Computed values

Task: estimate the HISS result for one H2O molecule incorporated in a-Ga2O3 (intact or as two OH groups) (at a site beside a void where it rests at charge 0 as two hydroxyls, with O bonded to Ga at 1.82 Å, Ga at 2.08 Å, and O bonded to Ga at 1.88 Å, Ga at 1.98 Å) (remark: a learned potential made the glass; not checked against measurements, and a related check on crystals missed; one site in one model).
Answer: energy as two hydroxyls less that as the whole molecule -0.42 eV

Q: What does DD-PBE0 give for one water molecule incorporated either molecularly or dissociatively (two OH) in amorphous GaZnO of composition Ga:Zn = 5:1 (at a site beside a void where it rests at charge 0 as a whole molecule, with O bonded to Ga at 2.05 Å) (remark: a learned potential made the glass; not checked against measurements, and a related check on crystals missed; one site in one model; includes a lasting rearrangement of the glass)?
A: The energy as two hydroxyls less that as the whole molecule is 0.50 eV.

Q: What does DD-PBE0 give for one extra H2O molecule (intact or dissociated into two OH groups) in amorphous In-Ga-Zn-O (In:Ga:Zn = 1:2:1) (at a site beside a void where it rests at charge 0 as two hydroxyls, with O bonded to Ga at 1.96 Å, Ga at 1.98 Å, and O bonded to In at 2.22 Å, In at 2.27 Å, In at 2.28 Å) (remark: a learned potential made the glass; not checked against measurements, and a related check on crystals missed; one site in one model; includes a lasting rearrangement of the glass)?
A: The energy as two hydroxyls less that as the whole molecule is -0.82 eV.

Q: What does r2SCAN give for one water molecule incorporated either molecularly or dissociatively (two OH) in amorphous InZnO of composition In:Zn = 1:3 (at a site beside a void where it rests at charge 0 as two hydroxyls, with O bonded to Zn at 2.00 Å, In at 2.14 Å, Zn at 2.15 Å, and O bonded to Zn at 1.94 Å, Zn at 2.02 Å, Zn at 2.10 Å) (remark: a learned potential made the glass; not checked against measurements, and a related check on crystals missed; one site in one model; includes a lasting rearrangement of the glass)?
A: The energy as two hydroxyls less that as the whole molecule is -0.41 eV.